At the SevenNet-l3i5+D3(BJ) (machine-learned potential) level, BaCaZr2O6 (space group I-42m, no. 121) shows a mixing enthalpy with respect to I4/mcm BaZrO3 and I4/mcm CaZrO3 of 7.551 meV/atom. According to r2SCAN, Ba3CaZr4O12 (space group P-42m, no. 111) (remark: doubtful: the cell and its end members may not have kept one structure) has a mixing enthalpy with respect to I4/mcm BaZrO3 and I4/mcm CaZrO3 of 20.61 meV/atom.